crystal & symmetry & functional & result \\
\hline
tetragonal intermetallic Sc$_{2}$HfCu & P4/mmm & PBEsol & lowest zone-center optical phonon frequency (negative if imaginary) 105.4 1/cm \\
rhombohedral magnesium zirconium niobium nitride Mg$_{4}$ZrNb$_{3}$N$_{8}$ & R-3m & PBEsol+DMFT & largest screened d-shell local moment in the paramagnetic phase 0.112 μB; largest instantaneous d-electron local moment 1.555 μB \\